Simulation summary

Ni₂Si thermal ALD (NiCl₂ → SiCl₄ → H₂) on Ni-terminated delta-Ni₂Si(100) (b < a < c), doses: 10 Pa for 2 s then 100 Pa for 10 s then 100 Pa for 10 s, with 5 s purges by a mean-field microkinetic model on optB88-vdW//rev-vdW-DF2 (worse than guessing on published processes) (remark: this model missed its lab check; growth from the precursor alone may be false; self-limited growth, off the film's composition) → net Ni loading per cycle at T = 100 °C 0.65 atoms/nm², net Si loading per cycle at T = 100 °C 0.00 atoms/nm², net Ni loading per cycle at T = 200 °C 1.6 atoms/nm², net Si loading per cycle at T = 200 °C 0.060 atoms/nm², net Ni loading per cycle at T = 300 °C 3.9 atoms/nm², net Si loading per cycle at T = 300 °C 0.061 atoms/nm²